{"formula": "NbC", "sg": "Fm-3m", "case": "vanadium at the Nb position", "xc": "PBEsol on r2SCAN geometries", "remark": "not checked against measurements; the ideal crystal is unstable in this method", "solution energy (against bulk V and bulk Nb) [eV]": 0.64}
{"formula": "extra Ag atom in organosilicate glass (SiCOH) with one methyl group to each Si", "case": "defect charge -1, EF at mid-gap, mean over cells (lowest-energy site in each)", "xc": "HSE06 on r2SCAN geometries", "remark": "not checked against measurements; the glass is a bond-switching model", "solution energy (against a free Ag atom) [eV]": 1.72}
{"formula": "Ta5N6", "sg": "P6_3/mcm", "case": "F_i, lowest-energy site, F coordinated by 6 N and 2 Ta, relative to gas-phase F2", "xc": "r2SCAN+rVV10 on rescaled r2SCAN geometries", "remark": "not checked against measurements; the real crystal is probably full of vacancies, unlike this ideal one", "solution energy (without zero-point energy) [eV]": -0.43, "solution energy (with zero-point energy from r2SCAN) [eV]": -0.39}
{"formula": "W", "sg": "Pm-3n", "case": "Ni_i", "xc": "RPBE on r2SCAN geometries", "remark": "not checked against measurements", "solution energy (against bulk Ni) [eV]": 4.62}
{"formula": "Ni2Si", "sg": "Pnma", "case": "Sc_Ni, lowest-energy inequivalent site", "xc": "PBEsol on r2SCAN geometries", "remark": "not checked against measurements", "solution energy (against bulk Sc and bulk Ni) [eV]": 0.60}
{"formula": "NiSi2", "sg": "Fm-3m", "case": "Os on Si's site", "xc": "r²SCAN", "remark": "not checked against measurements", "solution energy (against bulk Os and bulk Si) [eV]": 0.34}
{"formula": "TaN", "sg": "P-62m", "case": "Co_i", "xc": "r²SCAN", "remark": "not checked against measurements; may not be converged with the cell's size", "solution energy (against bulk Co) [eV]": 5.70}
{"formula": "amorphous Zr2Al2O7 with one added Ir atom", "case": "defect charge +2, EF at mid-gap, mean over cells (lowest-energy site in each)", "xc": "r2SCAN+rVV10 on r2SCAN geometries", "remark": "not checked against measurements; a learned potential made the glass", "solution energy (against bulk Ir) [eV]": 3.47, "solution energy (against a free Ir atom) [eV]": -4.11}
{"formula": "ZrSi2", "sg": "Cmcm", "case": "vanadium at the Si position, lowest-energy inequivalent site", "xc": "RPBE on r2SCAN geometries", "remark": "not checked against measurements", "solution energy (against bulk V and bulk Si) [eV]": 1.11}
{"formula": "VN", "sg": "P-6m2", "case": "Rh_i", "xc": "optB86b-vdW on r2SCAN geometries", "remark": "not checked against measurements", "solution energy (against bulk Rh) [eV]": 12.20}
{"formula": "Nb4N3", "sg": "I4/mmm", "case": "Zn_Nb, most stable of the symmetry-inequivalent sites, chemical-potential limits from the pure elements or the onset of spontaneous vacancies, other compounds neglected", "xc": "optB86b-vdW on r2SCAN geometries", "remark": "not checked against measurements", "solution energy (Nb-rich, Zn from bulk Zn) [eV]": 2.28, "solution energy (N-rich, Zn from bulk Zn) [eV]": 0.27}
{"formula": "an extra Mo atom in amorphous TeO2", "case": "charge +3, Fermi level at mid-gap, mean over cells' lowest sites", "xc": "HSE06 on r2SCAN geometries", "remark": "not checked against measurements; a learned potential made the glass", "solution energy (against a free Mo atom) [eV]": -6.66}